MoCu4Ni3 in Pmm2 was studied in PET-OMat-S (machine-learned potential), where its bulk modulus equals 173 GPa.
Within DFT-PBEsol, the (11-20) rhombohedral RbCrSe2 surface in R-3m (3.8-Å-thick slab) is found to have a maximum spin magnetic moment on a single atom of 2.864 Bohr magnetons.
Within BEEF-vdW, the (11-20) surface of Ti2CAs in R-3m (6.3 Å film) (remark: doubtful: it includes the strain energy of another functional's geometry) is found to have a surface energy per unit area of 1.83 J/m^2.
Within DFT-r2SCAN, tetragonal Zr2Nb2Ta4SiGe3 in I4mm is found to have a mean density of states in a window of roughly ±0.4 eV centred on EF of 0.405 states/eV per atom and a formation energy referenced to the P4mm phases of ZrNbTa2Ge2 and ZrNbTa2Si2 of -3.921 meV atom⁻¹.
Zr at the Sc position (Zr_{Sc}) (11-fold site) in trigonal Sc6WSb2 in P31m (substitution level 1/18) was studied in DFT-r2SCAN, where its substitution energy E_sub equals 0.37 eV.
A neutral Ti-on-Al antisite defect (Ti_{Al}) (next to 4 Al, 4 Nb and 4 Ti) in orthorhombic Ti2NbRuAl4 in Pmmm (32-atom supercell) was studied in DFT (LDA), where its mean density of states in a window of roughly ±0.4 eV centred on EF equals 0.689 states/eV per atom.
Within DFT-PBEsol, the (100) surface of Zr3Ta2C5 in C2/m (14.0 Å film) is found to have a mean density of states in a window of roughly ±0.2 eV centred on EF of 0.420 states/eV per atom.
the (100) orthorhombic Ti2VSi2Ge surface in Cmmm (10.6-Å-thick slab) was studied in PET-OMat-S (machine-learned potential), where its surface energy per unit area equals 1.43 J/m^2.